Computed values

At the r2SCAN+rVV10 level, the ligand transfer F* + SiCl3(CH3) → Cl* + SiFCl2(CH3), which hands Cl to a top Ga atom (originally bonded to 5 F) on GaF3(01-12) (5-fold-coordinated site) (2.01 nm² cell) shows a Cl-Ga distance at the transition state (a bond that the reaction forms) of 2.37 Å, a Si-F distance at the transition state (a bond that the reaction forms) of 2.20 Å, a Si-Cl distance at the transition state (a bond that the reaction breaks) of 2.25 Å and a lower bound on the transition state's imaginary frequency of 97 cm-1.